[r2SCAN+rVV10] tetragonal Bi2La3Ca [P-4m2, No. 115]: Ca-3d N(EF) per eV per Ca atom = 0.29, La-5d N(EF) per eV per La atom = 0.71, La-4f N(EF) per eV per La atom = 0.067, Bi-6s N(EF) per eV per Bi atom = 0.006, Bi-6p N(EF) per eV per Bi atom = 0.074
[r2SCAN+U+rVV10] KCoIrCl6 [C2]: Cl 3p electron count per atom (filled states) = 5.5, chlorine 3p band centre (filled states only, valence band top at zero) = -3.24 eV
[DFT-r2SCAN] tetragonal ZnRh4La2Sb3 [P-4m2, No. 115]: density of states at the Fermi level with spin-orbit coupling = 0.52 per eV per atom
[r2SCAN+rVV10] La3P [Pnma]: Im ε_inter at ħω = 3 eV = 8.7, Im ε_inter at ħω = 5 eV = 6.5
[DFT-r2SCAN] orthorhombic InZn2Ba2 [Immm, No. 71]: average Ba Bader charge = 1.09 e, average Zn Bader charge = -0.66 e, average In Bader charge = -0.87 e
[DFT-r2SCAN] Sc4Ag3Zn [P4/mmm]: R at λ = 450 nm = 41 %, R at λ = 550 nm = 36 %, R at λ = 633 nm = 46 %, R at λ = 650 nm = 48 %
[DFT-r2SCAN] Rb2PtF4 [P4/mmm]: splitting of the top two valence bands = 0.38 eV
[DFT-r2SCAN] monoclinic Ir4RaS8 [C2/m, No. 12]: formation energy = -0.82 eV per atom
[DFT-r2SCAN] tetragonal PdRh4Nb5 [P4/mmm, No. 123]: unscreened Drude plasma energy = 6.43 eV, smallest eigenvalue of the unscreened plasma frequency tensor = 5.46 eV, lowest volume plasmon energy Ep = 10.06 eV, plasmonic FOM (−Re ε/Im ε) at 633 nm = 0.10, solar absorptance αs (opaque) = 33 %, daylight transmittance of a 10 nm film = 14 %
[r2SCAN+SOC] TaV2Se2S4 [P3m1]: magnetocrystalline anisotropy K = -6.17 MJ/m³, magnetocrystalline energy = -3.4 meV per magnetic atom
[r2SCAN+U+rVV10] orthorhombic Mo2TlO2Cl7 [Pmmn, No. 59]: average Tl Bader charge = 0.81 e, average Mo Bader charge = 2.26 e, average O Bader charge = -0.71 e, average Cl Bader charge = -0.56 e
[DFT-r2SCAN] tetragonal Zn2GdCeAs2O2 [P4mm, No. 99], 155Gd Mössbauer spectroscopy: isomer shift δ at the Gd site referred to a source embedded in SmPd3 = 0.55 mm/s, Gd quadrupole coupling constant = 7.71 mm/s, EFG Vzz (Gd) = 17.5 ×10²¹ V/m², Gd-site field-gradient asymmetry parameter = 0.06
[DFT-r2SCAN] monoclinic Ra5HO4 [C2/m, No. 12]: average Ra Bader charge = 1.37 e, average O Bader charge = -1.53 e, average H Bader charge = -0.77 e
[r2SCAN+rVV10] rhombohedral Ce3CaK4S8 [R-3m, No. 166]: NN Ce–S separation = 2.81 Å, NN Ca–S separation = 2.86 Å, NN K–S separation = 3.17 Å
[r2SCAN+U] 4H hexagonal perovskite CrBaO3: NN Cr–O separation = 1.93 Å, NN Ba–O separation = 2.83 Å
[DFT-r2SCAN] cubic NiHfSb [F-43m, No. 216]: Sb 5p electron count per atom (filled states) = 3.7, occupied Sb 5p band center relative to the Fermi level = -5.01 eV
[DFT-r2SCAN] orthorhombic Y2GeTaN5 [Cmc2_1, No. 36]: average Y Bader charge = 2.04 e, average Ge Bader charge = 2.02 e, average Ta Bader charge = 2.56 e, average N Bader charge = -1.73 e
[DFT-r2SCAN] cubic IrMnTiSi [F-43m, No. 216]: band gap pressure coefficient = -5.5 meV/GPa, calculated band gap volume deformation potential = 1.43 eV, calculated direct-gap volume deformation potential aV = 1.75 eV, K = 258 GPa
[DFT-r2SCAN] GdY2Cu3In3 [Amm2]: density of states at the Fermi level = 0.40 per eV per atom
[DFT-r2SCAN] monoclinic Zn3IrSc6 [P2_1/m, No. 11]: ρλ along the worst axis = 45.9 ×10⁻¹⁶ Ω m², degree of transport spin polarisation = 10 %
[r2SCAN+U] tetragonal CrFeCuO4 [P4_122, No. 91]: magnetic moment on the copper atom = -0.62 Bohr magnetons, magnetic moment on the iron atom = 3.70 Bohr magnetons, magnetic moment on the chromium atom = -2.33 Bohr magnetons
[DFT-r2SCAN] monoclinic Ag4SF4 [C2/m, No. 12]: stiffness coefficient c46 = -0.7 GPa
[DFT-r2SCAN] ZnAl4As4Se [R3m]: arsenic 4p band centre (filled states only, valence band top at zero) = -2.51 eV, Se 4p electron count per atom (filled states) = 5.0, selenium 4p band centre (filled states only, valence band top at zero) = -3.19 eV
[r2SCAN+rVV10] K3Dy2HoS6 [C2/m]: NN Ho–S separation = 2.74 Å, NN Dy–S separation = 2.75 Å, NN K–S separation = 3.16 Å
[DFT-r2SCAN] orthorhombic NiMoAs [Pnma, No. 62]: magnitude of CQ(Ni) = 8.40 MHz, highest ν_NQR(Ni) = 4.41 MHz, EFG Vzz (As) = -3.36 ×10²¹ V/m², As-site field-gradient asymmetry parameter = 0.85, magnitude of CQ(As) = 25.3 MHz, highest ν_NQR(As) = 14.1 MHz
[r2SCAN+rVV10 shifted to the HSE06 gap] orthorhombic Rh3Fr2Se4 [Fmmm, No. 69]: calculated absorption threshold measured from the band-gap energy = 0.17 eV, optical absorption edge at 10 μm⁻¹ (direct transitions only) = 2.21 eV, coefficient of direct absorption for 589 nm light = 0.62 per μm, ideal PCE at 0.5 μm absorber thickness (direct transitions only) = 22.7 %
[r2SCAN+U] monoclinic FeMn7Ca3Sr5O24 [Cm, No. 8]: density of states at the Fermi level = 0.056 per eV per atom
[r2SCAN+U] Fe2(SO4)3 [R-3]: Fe 3d electron count per atom (filled states) = 5.6, iron 3d band centre (filled states only, valence band top at zero) = -5.88 eV, S 3p electron count per atom (filled states) = 1.2, sulfur 3p band centre (filled states only, valence band top at zero) = -6.22 eV, O 2p electron count per atom (filled states) = 4.9, oxygen 2p band centre (filled states only, valence band top at zero) = -2.98 eV
[r2SCAN+rVV10] monoclinic GaCuI2Br2 [C2, No. 5]: average Cu Bader charge = 0.46 e, average Ga Bader charge = 1.20 e, average I Bader charge = -0.33 e, average Br Bader charge = -0.50 e
[r2SCAN+SOC] triclinic C8H16Cl5NbO2 [P-1, No. 2]: spin splitting ΔEVB = 0.00 meV, spin-splitting coefficient αVB = 0.00 eV Å, spin splitting of the conduction band = 0.00 meV, spin-splitting parameter α of the conduction band = 0.00 eV Å
[DFT-r2SCAN] orthorhombic MnMo3 [Cmmm, No. 65]: volume = 15.1 Å^3/atom
[DFT-r2SCAN] Ag4AuGa4 [I4/mmm]: unscreened Drude plasma energy = 6.44 eV, smallest eigenvalue of the unscreened plasma frequency tensor = 5.99 eV, lowest volume plasmon energy Ep = 10.42 eV, plasmonic FOM (−Re ε/Im ε) at 633 nm = 1.1, solar absorptance αs (opaque) = 20 %, daylight transmittance of a 10 nm film = 16 %